Calculated properties

Cr2Ir3Rh9Pd2 (Fmm2, #42) / r²SCAN (remark: doubtful) / net magnetic moment μ: 0.02 μ_B/atom
SnGeSeTe (R3m), (11-20) surface, 4.2 Å film / r²SCAN / E_vac − E_VBM: 4.94 eV
ordered Cd0.5Hg0.5Se0.25Te0.75 (Pm, #6) / PBEsol / G_VRH: 13.77 GPa / VRH Young's modulus: 37.36 GPa / Poisson's ratio ν_H in the Hill approximation: 0.356
Na5InO4 (Pmmn, #59), (010) surface plane, 11.4 Å thick film / HISS / computed bandgap energy: 3.31 eV
Nb4Mo3Cr (P4/mmm, #123), (110) surface plane, 11.2 Å thick film / HSE06 (remark: doubtful: it includes the strain energy of another functional's geometry) / surface energy γ: 2.84 J m⁻²
LiO (lithium peroxide) (P42/mnm, #136), neutral vacancy on the lithium sublattice, 32-atom cell, Li-rich growth conditions / AM05 (remark: doubtful: it includes the strain energy of another functional's geometry) / formation energy: 3.70 eV
ScInS2 (R-3m), Pb substituting for In, 1 in 7 / r²SCAN (remark: doubtful: the cells may differ in a second way, such as a distortion that only some of them made, so their differences needn't come from the stated change) / cell parameter a: 3.726 angstrom / c lattice constant: 23.37 angstrom / average distance from the dopant site to its 6 nearest neighbors: 3.246 angstrom / atomic volume change ΔΩ/Ω_0: 3.094 %
DyNiIn2 (Cmcm, #63) / MS-PBEl / computed bandgap energy: 0.00 eV